First-principles data

With LAK on r2SCAN geometries, we obtain for an O atom (bonded to 2 In and 1 Ga at 1.97 to 2.10 Å) in amorphous InGaZnO4 (cooled at 3 K/ps) (defect-free, quenched sample 3) (remark: such values missed their lab check; a learned potential made the glass) a quadrupole coupling C_Q of ¹⁷O of 4.12 MHz.